Simulation summary

Mg3Pd6Zn (P21/m) was studied in DFT (r2SCAN), where its states at the Fermi level per eV per atom of its element (Pd 4d) equals 0.19 and its states at the Fermi level per eV per atom of its element (Zn 3d) equals 0.006.